Calculated properties

Crystal & Space group & System & Theory & Remark & Result \\
\hline
RuCo & Pm & - & PBEsol & - & cell volume per atom 12 Å³/atom \\
NiPtCd$_2$Al$_8$ & P2/m & +1.5% biaxial strain in the (001) plane, other dimensions held & MACE-MPA-0 (machine-learned potential) & - & energy difference ΔE with respect to the unstrained lattice 4.572 meV per atom; mean in-plane stress (negative in compression) 2.559 GPa \\
AgTe & P6$_3$/mmc & - & PBEsol & doubtful: it includes the strain energy of another functional's geometry & ΔE relative to Pnma -5.72 meV per atom \\
YGaO3 & R-3c & - & MACE-MPA-0 (machine-learned potential) & - & E$_f$ -2.8 eV/atom \\
half-Heusler YNiBi & F$\bar{4}$3m & - & BLYP & - & computed energy band gap 0.2 eV \\
HfZrFeAl & F$\bar{4}$3m & - & PBE & - & cell volume per atom 17 Å³/atom \\
Cu$_2$ScAlO$_4$ & C2/m & -1% uniaxial strain along [010] & PBEsol & doubtful & directionally averaged hole effective mass (harmonic mean) 0.995 m0 \\
Cd$_2$SeTe & R3m & - & PET-OMat-S (machine-learned potential) & - & lowest q = 0 optical phonon frequency ν$_{opt}$ (minus sign if imaginary) 31.14 1/cm \\